Computed values

[r2SCAN] α-AgSbS₂ in C2/c, No. 15: Psp = 0.0 μC cm⁻²
[r2SCAN] Ca₂GaAlO₅ in Ima2, No. 46: Psp = 35.8 μC cm⁻², upper limit of the energy barrier to polarisation reversal = 57.5 meV per atom, upper bound on the polar well depth = 57.5 meV per atom, upper limit of the intrinsic coercive field = 34.8 MV/cm, nonpolar reference energy per atom above the polar state = 57.5 meV per atom
[r2SCAN] La2MgGeO6 in R-3: Psp = 0.0 μC cm⁻²
[r2SCAN+rVV10] Ge₃TeSe₂ in P3m1, No. 156: Psp = 73.4 μC cm⁻², upper limit of the energy barrier to polarisation reversal = 21.4 meV per atom, upper bound on the polar well depth = 21.4 meV per atom, upper limit of the intrinsic coercive field = 3.2 MV/cm, nonpolar reference energy per atom above the polar state = 21.4 meV per atom
[r2SCAN] AgNO3 in R3m: Psp = 17.4 μC cm⁻², upper limit of the energy barrier to polarisation reversal = 8.8 meV per atom, upper bound on the polar well depth = -8.8 meV per atom, nonpolar reference energy per atom above the polar state = -8.8 meV per atom
[r2SCAN] BaTi2O5 in C2: Psp = 14.2 μC cm⁻², upper limit of the energy barrier to polarisation reversal = 2.6 meV per atom, upper bound on the polar well depth = 2.6 meV per atom, upper limit of the intrinsic coercive field = 3.6 MV/cm, nonpolar reference energy per atom above the polar state = 2.6 meV per atom
[r2SCAN+U] BaVSi2O7 in Cmcm: Psp = 0.0 μC cm⁻²
[r2SCAN+rVV10] Na₂CdSnS₄ in I4̄, No. 82: Psp = 0.0 μC cm⁻²
[r2SCAN] Li2CdGeO4 in Pmn21: Psp = 84.1 μC cm⁻², upper limit of the energy barrier to polarisation reversal = 123 meV per atom, upper bound on the polar well depth = 123 meV per atom, upper limit of the intrinsic coercive field = 41.8 MV/cm, nonpolar reference energy per atom above the polar state = 123 meV per atom
[r2SCAN] CaO₂ in Pna2₁, No. 33: Psp = 2.4 μC cm⁻², upper limit of the energy barrier to polarisation reversal = 36.2 meV per atom, upper bound on the polar well depth = 36.2 meV per atom, upper limit of the intrinsic coercive field = 305 MV/cm, nonpolar reference energy per atom above the polar state = 36.2 meV per atom
[r2SCAN] Gd₃WO₆(BO₃) in P6₃, No. 173: Psp = 47.2 μC cm⁻², upper limit of the energy barrier to polarisation reversal = 46.1 meV per atom, upper bound on the polar well depth = 46.1 meV per atom, upper limit of the intrinsic coercive field = 21.8 MV/cm, nonpolar reference energy per atom above the polar state = 46.1 meV per atom
[r2SCAN+rVV10] Cd₅Se₄S in P3m1, No. 156: Psp = 49.7 μC cm⁻², upper limit of the energy barrier to polarisation reversal = 85.7 meV per atom, upper bound on the polar well depth = 85.7 meV per atom, upper limit of the intrinsic coercive field = 24.9 MV/cm, nonpolar reference energy per atom above the polar state = 85.7 meV per atom